Calculated properties

DFT-r2SCAN run on NbFeSi2 (Pbam, no. 55) finished: E_form = -0.48 eV/atom
DFT-r2SCAN run on Ta3Co5 (R-3m, no. 166) finished: E_form = -0.09 eV/atom
r²SCAN+rVV10 run on CsNaSe (P4/nmm) finished: E_form = -1.34 eV/atom
r²SCAN+rVV10 run on In3PTe3 (Pmn21, no. 31) finished: E_form = -0.38 eV/atom
DFT-r2SCAN run on MnCo3Si4 (R3, no. 146) finished: E_form = -0.41 eV/atom
DFT-HSE06 run on ZnGa2O4 (Imma) finished: E_form = -1.83 eV/atom
DFT-r2SCAN run on AgInSeS (I212121, no. 24) finished: E_form = -0.56 eV/atom
DFT-r2SCAN run on Ba8AuTa7O16N8 (P4mm, no. 99) finished: E_form = -2.34 eV/atom
DFT-r2SCAN run on CuAl3P2Se2 (P-4m2) finished: E_form = -0.74 eV/atom
DFT (LDA) run on HoHfGe (P4/nmm, no. 129) finished: E_form = -0.71 eV/atom
r²SCAN+rVV10 run on BiScS3 (Pnma, no. 62) finished: E_form = -1.33 eV/atom
DFT-r2SCAN run on HgCd4Te5 (I-4, no. 82) finished: E_form = -0.49 eV/atom
DFT-r2SCAN run on BaPdGa (Pnma, no. 62) finished: E_form = -0.61 eV/atom
DFT-r2SCAN run on Mn3Co4Si (Im-3m, no. 229) finished: E_form = -0.28 eV/atom
DFT-HSE06 run on Ca2Mg2As2O (I4/mmm, no. 139) finished: E_form = -1.64 eV/atom
r²SCAN+rVV10 run on RbCuTe2 (P4/nmm) finished: E_form = -0.57 eV/atom
r²SCAN+rVV10 run on Bi3Se2 (R-3m, no. 166) finished: E_form = -0.22 eV/atom
DFT-r2SCAN run on CaNbB4 (Pbam, no. 55) finished: E_form = -0.41 eV/atom
r²SCAN+rVV10 run on chromium tetraboride (Pnnm, no. 58) finished: E_form = -0.28 eV/atom
HSEsol run on BaMg8Hg15Cd8S32 (I-4) finished: E_form = -0.76 eV/atom
DFT-r2SCAN run on Sc15C19 (P4/mnc) finished: E_form = -0.56 eV/atom
DFT-r2SCAN run on La23AuAl72 (P-6m2, no. 187) finished: E_form = -0.43 eV/atom
r²SCAN+rVV10 run on Cd4SiSe6 (Cc, no. 9) finished: E_form = -0.68 eV/atom
r²SCAN+rVV10 run on Cu15Mg8Ge8MoTe32 (I-4, no. 82) finished: E_form = -0.27 eV/atom
r²SCAN+rVV10 run on LiNbO3-type zinc metagermanate (R3c, no. 161) finished: E_form = -1.76 eV/atom
rev-vdW-DF2 run on tetradymite-type Sb2Te2Se (R-3m, no. 166) finished: E_form = -0.15 eV/atom
r²SCANh run on Ba24SnGe7O40 (I-4m2, no. 119) finished: E_form = -2.71 eV/atom
r²SCAN+rVV10 run on PbCuAsO4 (P-1, no. 2) finished: E_form = -1.26 eV/atom
DFT-r2SCAN run on Ba2Mg(AsO4)2 (P21/c) finished: E_form = -2.42 eV/atom
DFT-r2SCAN run on Zr2N (P-31m, no. 162) finished: E_form = -1.32 eV/atom
DFT-r2SCAN run on InAl2N3 (P63mc, no. 186), no spin finished: E_form = -1.00 eV/atom
DFT-r2SCAN run on Ta2Nb3Mo2 (R-3m, no. 166) finished: E_form = -0.10 eV/atom